With GGA-PBEsol, we obtain for HgPbF4 (space group P4/mmm) a bulk modulus B of 89 GPa.